With WC, we obtain for the (10-10) surface plane of Pb5SnS4Se2 [P-3m1, trigonal] (film thickness 10.9 Å) an electron affinity (EA) of 3.91 eV.